First-principles data

Compound, System, Theory, Result
6-atom Sn cluster on clean beta-phase Mo₂N(001), most stable isomer lying flat on the surface, DFT-PBEsol, "shortest Sn-Sn bond length in the cluster 3.07 angstrom; shortest adsorbate–N(surface) distance 2.36 angstrom; net Bader charge of the cluster 0.03 e; cluster-projected net spin moment, Hirshfeld scheme 0.0 μB; cluster–support adhesion energy, E_adh (gas-phase cluster fixed in the adsorbed geometry as reference, positive for binding) 14.30 eV"
Sn_6 cluster supported on a WSe₂ monolayer, minimum-energy piled-up or vertical arrangement, r²SCAN+rVV10, "shortest Sn-Sn bond length in the cluster 2.87 angstrom; shortest adsorbate–Se(surface) distance 3.57 angstrom; net Bader charge of the cluster 0.11 e; cluster-projected net spin moment, Hirshfeld scheme 0.0 μB; cluster–support adhesion energy, E_adh (gas-phase cluster fixed in the adsorbed geometry as reference, positive for binding) 0.67 eV"